Formula; Symmetry; Case; measured; Theory; Remark; Result
Np2NiIr3; R-3m; -; -; r2SCAN, from the Fermi surface; -; average plasma frequency 3.62 eV
scheelite-type sodium yttrium double molybdate; I-4, No. 82; -; -; DFT-HSE06; -; calculated E_gap 4.7 eV
Sc2HfN3; Immm, No. 71; neutral Va_N defect, under nitrogen-rich conditions; -; DFT-r2SCAN; -; defect formation energy 4.5 eV
(110) Al2TeS2 surface; I4_1md, No. 109; -; -; r2SCAN+rVV10; -; E_vac − E_VBM 5.6 eV
(114) TaMn3Pt12 surface; P4/mmm, No. 123; -; -; DFT-r2SCAN; -; γ_surf 1.9 J m⁻²
strontium tungsten oxide; P2_1/c, No. 14; -; -; DFT-r2SCAN; -; "shear modulus μ 31 GPa; Young's modulus 81 GPa"
Zr5Co2; C2/c; -; -; DFT-r2SCAN; -; "ρ 6.90 g/cm^3; energy relative to the most stable decomposition products 54 meV/atom; E_coh 5.54 eV atom⁻¹; DOS at E_F 0.78 per eV per atom"
alpha-Ta2C; P-3m1; -; formation enthalpy = -213.4 kJ/mol (hexagonal, 298 K); DFT (LDA); -; heat of formation -0.7 eV atom⁻¹
Ba6Au3Sb; Amm2, No. 38; -; -; DFT-r2SCAN; -; heat of formation -0.8 eV atom⁻¹
Ho2NiMnO6; P2_1/c, No. 14; -; -; r2SCAN+U; 4f moments left out; "largest site-resolved magnetic moment 2.70 μB; saturation magnetization 0.54 T; magnetic energy difference ΔE = E_other − E_FM (lowest-energy other order) 11 meV per magnetic atom"
IGZO; P2_1/m, No. 11; -; -; DFT-HSE06; -; magnetization M 0.0 μ_B/atom
TmPtCuSi2; I-4m2, No. 119; -; -; DFT-r2SCAN; -; average vacancy-set energy 1.67 eV